Formula & Symmetry & Method & Heat of formation [eV/atom] \\
\hline
RbTaOF$_4$ & C2 & r²SCAN+rVV10 & -3.4 \\
Na$_2$Cd & Ibam & r²SCAN+rVV10 & 0.0 \\
V2SiS & P-6m2 & PBE & -0.6 \\
LiLaMo$_2$O$_8$ & C2 & r2SCAN & -2.6 \\
Tl3LuV2O8 & P-3m1 & r²SCAN+rVV10 & -2.4 \\
SrLa$_2$Ni$_3$Sn$_3$ & C2/m & r2SCAN & -0.6 \\
Na$_2$LaBiS$_4$ & C2 & r²SCAN+rVV10 & -1.5 \\
scheelite-type GdCrO$_4$ & - & r²SCAN+U & -2.7 \\